Simulation summary

ordered ZnS₀.₂₅Te₀.₇₅ (space group #121)
functional: SOGGA
directionally averaged hole effective mass (harmonic mean): 0.209 mₑ

CaPS₃ (space group #148)
functional: rVV10
directionally averaged hole effective mass (harmonic mean): 1.480 mₑ
Hill-averaged shear modulus GH: 14.96 GPa
VRH Young's modulus: 37.79 GPa
elastic stiffness coefficient c11: 74.01 GPa
elastic stiffness coefficient c12: 25.06 GPa

ordered AgAl₀.₅Ga₀.₅Te₂ (space group #82)
functional: DFT (PBEsol)
directionally averaged hole effective mass (harmonic mean): 0.159 mₑ
Hill-averaged shear modulus GH: 17.83 GPa
VRH Young's modulus: 47.76 GPa
maximum zone-centre vibrational frequency of the computational cell: 297.8 1/cm
mixing enthalpy with respect to I-42d AgAlTe₂ and I-42d AgGaTe₂: 0.956 meV/atom
Poisson's ratio νH in the Hill approximation: 0.340

NaBaSr₃Ta₃O₁₂ (space group #166)
functional: r2SCAN meta-GGA
remark: doubtful
directionally averaged hole effective mass (harmonic mean): 1.167 mₑ

AgAsO₃ (space group #12)
functional: HISS
remark: doubtful
directionally averaged hole effective mass (harmonic mean): 1.051 mₑ

CsRbCaH₄ (space group #63)
functional: r2SCAN+rVV10
directionally averaged hole effective mass (harmonic mean): 1.315 mₑ

Tl₂ZnF₄ (space group #139)
functional: DFT-LDA
directionally averaged hole effective mass (harmonic mean): 1.555 mₑ

NaSO₂Br (space group #11)
functional: OFR2
directionally averaged hole effective mass (harmonic mean): 0.931 mₑ

CsRbSnBr₆ (space group #216)
functional: DFT (PBEsol)
remark: doubtful
directionally averaged hole effective mass (harmonic mean): 1.088 mₑ

Rb3KThSe4 (space group P1)
functional: DFT (PBEsol)
remark: doubtful
directionally averaged hole effective mass (harmonic mean): 1.306 mₑ

ordered Cu₂ZnSiS₃Te₀.₅Se₀.₅ (space group #6)
functional: r2SCAN meta-GGA
directionally averaged hole effective mass (harmonic mean): 0.455 mₑ

CsRbK2Na4Se4 (space group I4mm)
functional: optB88-vdW
directionally averaged hole effective mass (harmonic mean): 1.229 mₑ
mixing enthalpy with respect to P4mm RbKNa₂Se₂ and P4mm CsKNa₂Se₂: 1.083 meV/atom

ordered Mg₀.₅Cd₀.₂₅Hg₀.₂₅Te₀.₂₅Se₀.₇₅ (space group #1)
functional: r2SCAN meta-GGA
directionally averaged hole effective mass (harmonic mean): 0.355 mₑ
Hill-averaged shear modulus GH: 15.39 GPa
VRH Young's modulus: 41.60 GPa
mixing enthalpy with respect to I-4 Mg₂CdHgTe₄ and I-4 Mg₂CdHgSe₄: 7.805 meV/atom
Poisson's ratio νH in the Hill approximation: 0.352
aggregate compressional wave velocity VP: 3.615 km s⁻¹

Zr₂TiPd₄Sb₄ (space group #121)
functional: DFT (PBEsol)
directionally averaged hole effective mass (harmonic mean): 0.576 mₑ
mixing enthalpy with respect to I-42m Zr₃Pd₄Sb₄ and I-42m Ti₃Pd₄Sb₄: 5.579 meV/atom

CuAgB₂Se₄ (space group #82)
functional: HSE06 hybrid DFT
remark: doubtful
directionally averaged hole effective mass (harmonic mean): 0.487 mₑ

ordered Al₀.₂₅Ga₀.₇₅Te₀.₅S₀.₂₅Se₀.₂₅ (space group #8)
functional: r2SCAN+D3(BJ)
directionally averaged hole effective mass (harmonic mean): 0.383 mₑ

CdHgV2O6 (space group P1)
functional: rev-vdW-DF2
remark: doubtful
directionally averaged hole effective mass (harmonic mean): 0.537 mₑ

ScNbO₄ (scandium niobate) (space group #65)
functional: r2SCAN meta-GGA
directionally averaged hole effective mass (harmonic mean): 2.048 mₑ

PdTeO3 (space group P21/m), sheet, 2 layers
functional: rVV10
directionally averaged hole effective mass (harmonic mean): 1.746 mₑ

HgI2 (space group I41/amd)
functional: r2SCAN+D3(BJ)
directionally averaged hole effective mass (harmonic mean): 0.572 mₑ
observed: HgI2 (phase not stated): hole mass 1.03 m_e (single crystal, in the basal plane, 1.2 K, cyclotron resonance)

Mg₂TiSiN₄ (space group #31)
functional: r2SCAN meta-GGA
directionally averaged hole effective mass (harmonic mean): 1.357 mₑ

Ga2Al3PSb3As (space group C2)
functional: DFT (PBEsol)
remark: doubtful: it relaxed to a cell whose proportions differ from the given one's by over 8%
directionally averaged hole effective mass (harmonic mean): 0.149 mₑ
mixing enthalpy with respect to Imm2 Ga₂Al₃PAs₄ and Imm2 Ga₂Al₃PSb₄: 8.793 meV/atom

Rb4RhO4 (space group C2/m)
functional: DFT (PBEsol)
remark: doubtful
directionally averaged hole effective mass (harmonic mean): 5.607 mₑ

ordered Al₀.₅Ga₀.₅SiO₃ (space group #157)
functional: DFT (PBEsol)
directionally averaged hole effective mass (harmonic mean): 0.689 mₑ
mixing enthalpy with respect to P-31m GaSiO₃ and P-31m AlSiO₃: -18.08 meV/atom